{"formula": "transition state 1 of Si-N bond cleavage in Si(NHSiH3)2(NH2)-NH2, modelling silicon nitride, by H3PO4 with the H3O⁺ cation in water", "case": "3 further explicit waters, etchant at 1 mol/L, its parts already together, associative path; at this point: Si-O forms", "xc": "ωB97M-V/SMD//B3LYP-D4", "WBI of the Si–N bond to the leaving group": 0.58, "IAO-derived charge of the silicon center [e]": 1.78, "intrinsic atomic orbital (IAO) charge of the departing nitrogen [e]": -0.79, "Wiberg bond order (WBO) of the forming silicon–oxygen bond": 0.08}
{"formula": "the third intermediate in the aqueous cleavage of the Si-N bond of SiF3-N(SiH3)2 (a cluster model of silicon nitride) by HF", "case": "2 further explicit waters, etchant at 1 mol/L, associative path; at this point: adduct", "xc": "ωB97M-V/SMD//B3LYP-D4", "WBI of the Si–N bond to the leaving group": 0.41, "IAO-derived charge of the silicon center [e]": 1.98, "intrinsic atomic orbital (IAO) charge of the departing nitrogen [e]": -1.09, "Wiberg index of the Si–O bond just formed": 0.41}
{"formula": "intermediate in the aqueous cleavage of the Si-N bond of Si(NH2)2(OH)-NHSiH3 (a cluster model of silicon nitride) by water", "case": "no further explicit waters, etchant at 1 mol/L, associative path; at this point: adduct", "xc": "ωB97M-V/SMD//B3LYP-D4", "WBI of the Si–N bond to the leaving group": 0.71, "IAO-derived charge of the silicon center [e]": 1.77, "intrinsic atomic orbital (IAO) charge of the departing nitrogen [e]": -1.19}
{"formula": "first transition state along the H3PO4-mediated Si–N hydrolysis pathway of an aqueous SiF3-NHSi(NH2)3 cluster representing Si3N4", "case": "3 further explicit waters, etchant at 1 mol/L, associative path; at this point: Si-O forms", "xc": "ωB97M-V/SMD//B3LYP-D4", "WBI of the Si–N bond to the leaving group": 0.83, "IAO-derived charge of the silicon center [e]": 2.07, "intrinsic atomic orbital (IAO) charge of the departing nitrogen [e]": -1.21, "Wiberg bond order (WBO) of the forming silicon–oxygen bond": 0.04}
{"formula": "third intermediate in the aqueous cleavage of the Si-N bond of Si(NH2)2(OH)-NHSiH3 (a cluster model of silicon nitride) by acid hydrolysis with H3O⁺", "case": "1 further explicit water, etchant at 1 mol/L, associative path; at this point: adduct", "xc": "ωB97M-V/SMD//B3LYP-D4", "WBI of the Si–N bond to the leaving group": 0.42, "IAO-derived charge of the silicon center [e]": 1.78, "intrinsic atomic orbital (IAO) charge of the departing nitrogen [e]": -0.93}
{"formula": "second intermediate in the aqueous cleavage of the Si-N bond of SiF2-NH in the ring SiF2NH(SiH2NH)3 (a cluster model of silicon nitride) by water", "case": "3 further explicit waters, in pure water, associative path; at this point: adduct", "xc": "ωB97M-V/SMD//B3LYP-D4", "WBI of the Si–N bond to the leaving group": 0.71, "IAO-derived charge of the silicon center [e]": 1.86, "intrinsic atomic orbital (IAO) charge of the departing nitrogen [e]": -1.19, "Wiberg index of the Si–O bond just formed": 0.71}
{"formula": "the fifth intermediate in the aqueous cleavage of the Si-N bond of Si(NH2)2(OH)-N(SiH3)2 (a cluster model of silicon nitride) by two HF", "case": "3 further explicit waters, etchant at 1 mol/L, its parts already together, associative path; at this point: adduct", "xc": "ωB97M-V/SMD//B3LYP-D4", "WBI of the Si–N bond to the leaving group": 0.37, "IAO-derived charge of the silicon center [e]": 1.83, "intrinsic atomic orbital (IAO) charge of the departing nitrogen [e]": -1.08}
{"formula": "fourth transition state in the aqueous cleavage of the Si-N bond of SiF3-N(CH3)2 (a cluster model of SiCN) by F⁻", "case": "3 further explicit waters, etchant at 1 mol/L, associative path; at this point: Si-N breaks", "xc": "ωB97M-V/SMD//B3LYP-D4", "WBI of the Si–N bond to the leaving group": 0.03, "IAO-derived charge of the silicon center [e]": 2.04, "intrinsic atomic orbital (IAO) charge of the departing nitrogen [e]": -0.52}
{"formula": "first TS of Si-N bond scission by HF in aqueous solution (SiF3-NHSiF3 cluster model of silicon nitride)", "case": "3 further explicit waters, etchant at 1 mol/L, associative path; at this point: Si-F forms and 2 H transfers", "xc": "ωB97M-V/SMD//B3LYP-D4", "WBI of the Si–N bond to the leaving group": 0.79, "IAO-derived charge of the silicon center [e]": 2.07, "intrinsic atomic orbital (IAO) charge of the departing nitrogen [e]": -1.24, "Wiberg bond order (WBO) of the forming silicon–fluorine bond": 0.13}
{"formula": "the fifth transition state in the aqueous cleavage of the Si-N bond of SiF2-NH in the ring SiF2NH(SiH2NH) (a cluster model of silicon nitride) by water (helped by H3PO4)", "case": "3 further explicit waters, etchant at 1 mol/L, associative path; at this point: Si-O breaks", "xc": "ωB97M-V/SMD//B3LYP-D4", "WBI of the Si–N bond to the leaving group": 0.44, "IAO-derived charge of the silicon center [e]": 1.87, "intrinsic atomic orbital (IAO) charge of the departing nitrogen [e]": -0.94}
{"formula": "the second intermediate in the aqueous cleavage of the Si-N bond of SiF2-NH in the ring SiF2NH(SiH2NH)3 (a cluster model of silicon nitride) by H3PO4", "case": "3 further explicit waters, etchant at 1 mol/L, associative path; at this point: adduct", "xc": "ωB97M-V/SMD//B3LYP-D4", "WBI of the Si–N bond to the leaving group": 0.54, "IAO-derived charge of the silicon center [e]": 1.90, "intrinsic atomic orbital (IAO) charge of the departing nitrogen [e]": -0.96, "Wiberg index of the Si–O bond just formed": 0.51}
{"formula": "third transition state in the aqueous cleavage of the Si-N bond of Si(NH2)2(OH)-NH2 (a cluster model of silicon nitride) by two HF", "case": "3 further explicit waters, etchant at 1 mol/L, its parts already together, associative path; at this point: Si-N breaks", "xc": "ωB97M-V/SMD//B3LYP-D4", "WBI of the Si–N bond to the leaving group": 0.07, "IAO-derived charge of the silicon center [e]": 1.93, "intrinsic atomic orbital (IAO) charge of the departing nitrogen [e]": -0.86}
{"formula": "the first intermediate in the aqueous cleavage of the Si-N bond of SiF2-NH in the ring SiF2NH(SiH2NH) (a cluster model of silicon nitride) by F⁻", "case": "3 further explicit waters, etchant at 1 mol/L, associative path; at this point: adduct", "xc": "ωB97M-V/SMD//B3LYP-D4", "WBI of the Si–N bond to the leaving group": 0.57, "IAO-derived charge of the silicon center [e]": 1.92, "intrinsic atomic orbital (IAO) charge of the departing nitrogen [e]": -1.19}
{"formula": "second intermediate in the aqueous cleavage of the Si-N bond of Si(NH2)(OH)2-N(SiH3)2 (a cluster model of silicon nitride) by F⁻ with NH4⁺", "case": "3 further explicit waters, etchant at 1 mol/L, its parts already together, associative path; at this point: adduct", "xc": "ωB97M-V/SMD//B3LYP-D4", "WBI of the Si–N bond to the leaving group": 0.56, "IAO-derived charge of the silicon center [e]": 1.80, "intrinsic atomic orbital (IAO) charge of the departing nitrogen [e]": -1.32, "Wiberg index of the Si–F bond just formed": 0.46}
{"formula": "TS2 of water-mediated Si-N bond cleavage in the SiF3-NHSi(NH2)3 cluster (silicon nitride model) in aqueous solution", "case": "3 further explicit waters, in pure water, associative path; at this point: H transfer", "xc": "ωB97M-V/SMD//B3LYP-D4", "WBI of the Si–N bond to the leaving group": 0.77, "IAO-derived charge of the silicon center [e]": 1.97, "intrinsic atomic orbital (IAO) charge of the departing nitrogen [e]": -1.20}
{"formula": "the fifth intermediate in the aqueous cleavage of the Si-N bond of Si(NH2)3-N(SiH3)2 (a cluster model of silicon nitride) by water (helped by H3PO4)", "case": "3 further explicit waters, etchant at 1 mol/L, associative path; at this point: adduct", "xc": "ωB97M-V/SMD//B3LYP-D4", "WBI of the Si–N bond to the leaving group": 0.62, "intrinsic atomic orbital (IAO) charge of the departing nitrogen [e]": -1.32}
{"formula": "third transition state in the aqueous cleavage of the Si-N bond of Si(NHSiH3)(NH2)2-NHSiH3 (a cluster model of silicon nitride) by F⁻ with NH4⁺", "case": "3 further explicit waters, etchant at 1 mol/L, its parts already together, associative path; at this point: Si-N breaks", "xc": "ωB97M-V/SMD//B3LYP-D4", "WBI of the Si–N bond to the leaving group": 0.19, "IAO-derived charge of the silicon center [e]": 1.81, "intrinsic atomic orbital (IAO) charge of the departing nitrogen [e]": -0.99}
{"formula": "Si(NH2)3-NH2 + H3O⁺ (aq), TS3 of acid hydrolysis of Si-N, silicon nitride cluster model", "case": "1 further explicit water, etchant at 1 mol/L, associative path; at this point: Si-N breaks", "xc": "ωB97M-V/SMD//B3LYP-D4", "WBI of the Si–N bond to the leaving group": 0.11, "IAO-derived charge of the silicon center [e]": 1.82, "intrinsic atomic orbital (IAO) charge of the departing nitrogen [e]": -0.85}
{"formula": "the third transition state in the aqueous cleavage of the Si-N bond of Si(CH3)2(NH2)-NHSiH3 (a cluster model of SiCN) by HF with HCl", "case": "3 further explicit waters, etchant at 1 mol/L, its parts already together, associative path; at this point: Si-N breaks", "xc": "ωB97M-V/SMD//B3LYP-D4", "remark": "the vibrations don't confirm a saddle", "WBI of the Si–N bond to the leaving group": 0.15, "IAO-derived charge of the silicon center [e]": 1.70, "intrinsic atomic orbital (IAO) charge of the departing nitrogen [e]": -1.00}
{"formula": "fourth first-order saddle point for hydrolytic rupture of the Si-N bond of the Si(NH2)(OH)2-NHSiH3 cluster (a model of silicon nitride), assisted by NH3, in aqueous solution", "case": "3 further explicit waters, etchant at 1 mol/L, associative path; at this point: H transfer", "xc": "ωB97M-V/SMD//B3LYP-D4", "WBI of the Si–N bond to the leaving group": 0.39, "IAO-derived charge of the silicon center [e]": 1.82, "intrinsic atomic orbital (IAO) charge of the departing nitrogen [e]": -0.92}
{"formula": "transition state in the aqueous cleavage of the Si-N bond of Si(SiH3)3-NHSiH3 (a cluster model of silicon-rich nitride) by water (helped by H3PO4)", "case": "3 further explicit waters, etchant at 1 mol/L, direct path with no adduct; at this point: Si-O forms, Si-N breaks and H transfer", "xc": "ωB97M-V/SMD//B3LYP-D4", "WBI of the Si–N bond to the leaving group": 0.22, "IAO-derived charge of the silicon center [e]": 0.40, "intrinsic atomic orbital (IAO) charge of the departing nitrogen [e]": -0.98, "Wiberg bond order (WBO) of the forming silicon–oxygen bond": 0.48}
{"formula": "the second transition state in the aqueous cleavage of the Si-N bond of Si(NH2)3-NH2 (a cluster model of silicon nitride) by water", "case": "6 further explicit waters, in pure water, associative path; at this point: Si-N breaks", "xc": "ωB97M-V/SMD//B3LYP-D4", "WBI of the Si–N bond to the leaving group": 0.16, "IAO-derived charge of the silicon center [e]": 1.77, "intrinsic atomic orbital (IAO) charge of the departing nitrogen [e]": -0.84}
{"formula": "third intermediate in the aqueous cleavage of the Si-N bond of Si(NHSiH3)(NH2)2-NH2 (a cluster model of silicon nitride) by HF with H3PO4", "case": "3 further explicit waters, etchant at 1 mol/L, its parts already together, associative path; at this point: adduct", "xc": "ωB97M-V/SMD//B3LYP-D4", "WBI of the Si–N bond to the leaving group": 0.47, "IAO-derived charge of the silicon center [e]": 1.77, "intrinsic atomic orbital (IAO) charge of the departing nitrogen [e]": -0.76}
{"formula": "first transition state in the aqueous cleavage of the Si-N bond of Si(CH3)3-NHSiH3 (a cluster model of SiCN) by F⁻ with NH4⁺", "case": "3 further explicit waters, etchant at 1 mol/L, its parts already together, associative path; at this point: Si-F forms", "xc": "ωB97M-V/SMD//B3LYP-D4", "WBI of the Si–N bond to the leaving group": 0.53, "IAO-derived charge of the silicon center [e]": 1.48, "intrinsic atomic orbital (IAO) charge of the departing nitrogen [e]": -0.95, "Wiberg bond order (WBO) of the forming silicon–fluorine bond": 0.12}